{"compound": "tetragonal diiron carbide", "space_group": "I4/mcm", "method": "HSE06", "electronic density of states near the Fermi level (within about 0.2 eV) [states/eV per atom]": 0.261, "spin polarisation of the electronic states near the Fermi level [%]": -21.02, "maximum site-projected spin moment [μ_B]": 3.064}